DFT results

the aluminum sulfide Al2S3 (space group #109) was studied in GW (G₀W₀@r²SCAN), where its calculated band gap equals 5.09 eV. When Al2S3 (α, P61) is measured, the band gap is 4.1 eV (300 K).
beta-OPb (+1.2% biaxial strain parallel to (100)) was studied in MGGAC, where its electron effective mass equals 0.34 m_e.
Within DFT-HSE06, the magnesium copper titanium sulfide MgCu2TiS4 (space group #82) is found to have a lattice constant a of 5.401 Å, a lattice constant c of 10.86 Å, a density of 3.433 g/cm³ and a mean distance to the nearest neighbour of 2.309 Å.
the lithium silver scandium selenide Li3AgSc4Se8 (space group #164) was studied in HSE12s, where its calculated band gap equals 1.66 eV.
Within DFT-r2SCAN, Y2Mn3NiSi4 (space group P-4m2) (remark: doubtful) is found to have a volume of 15.8 Å³/atom.
the yttrium platinum zinc oxide Y2PtZnO6 (space group #148) was studied in LAK (remark: doubtful: it includes the strain energy of another functional's geometry), where its formation energy equals -2.48 eV/atom.
Within DFT-HSE06, O6RuSrTe (space group #149) (-2.25% biaxial strain parallel to (0001)) is found to have a strain normal to the (0001) plane of 2.216 %.
HfS2Se2Sn (space group #164) was studied in r²SCAN+rVV10, where its electron effective mass equals 0.42 m_e.
Within DFT-r2SCAN, intermetallic Hf5Ga4 (space group #193) (lattice fixed to that of Hf5Al4) is found to have a density of states within about 0.4 eV of the Fermi level of 0.810 states/eV per atom, a shear modulus (Hill average) of 37.68 GPa, a Young's modulus (Hill average) of 101.8 GPa, an elastic constant C11 of 200.5 GPa, an elastic constant C12 of 92.65 GPa and an elastic constant C13 of 65.76 GPa.
Within DFT-HSE06, SnGe2Te3 (space group P21/m) is found to have a calculated smallest direct gap of 0.186 eV.
TlMnF3 (space group Pm-3m) was studied in WC, where its magnetic moment equals 0.00 μB/atom.
the molybdenum tantalum selenide MoTa2Se4 (space group #12) was studied in DFT-PBEsol, where its formation energy equals -0.63 eV/atom.
AsBMnO (space group #26) was studied in CHGNet 0.3.0 (machine-learned potential) (remark: doubtful: it relaxed to a cell whose proportions differ from the given one's by over 8%), where its volume equals 14.4 Å³/atom.
Within DFT-PBEsol, a 2D sheet of cobalt chloride CoCl2 is found to have a mean distance to the nearest neighbour of 2.387 Å, a height between the outermost atoms of 2.680 Å, a lattice constant a of 3.421 Å and a mean distance from the Co site to its 4 nearest neighbours of 2.387 Å.
Within r²SCAN+D3(BJ), CdI2-type HfSe2 (+3% [0001] uniaxial strain) is found to have a volume of 25.8 Å³/atom.
intermetallic LiMnAu4Zn2 (space group #123) was studied in DFT-r2SCAN (remark: not the ground state), where its formation energy equals -0.37 eV/atom.